{"formula": "In4AlSb5", "sg": "I-4m2", "xc": "DFT-HSE06", "m_e* [m0]": 0.04}
{"formula": "InGa3TeSe2S", "sg": "Cm", "xc": "SevenNet-0+D3(BJ) (machine-learned potential)", "atomic volume [Å3/atom]": 26.6}